A Ga atom (with a share of the trapped electrons; neighbours O at 1.84, 1.86 and 1.94 Å; nearest metal In at 2.58 Å; 1.94 Å from the defect) at an O vacancy holding one H (charge -1; as H on metal; the missing O was bonded to 2 In and 2 Ga; nearest metals In at 1.9 Å, Ga at 1.9 Å, Ga at 2.1 Å, In at 2.6 Å and Ga at 3.5 Å) in a-In-Ga-O (cation ratio In:Ga = 2:1) was studied in r2SCAN (remark: a learned potential made the glass; metals trap two of the electrons, and in HSE06 such forms are almost never as stable as charge +1), where its defect-induced increase in the s-electron population of the atom's sphere equals 0.08.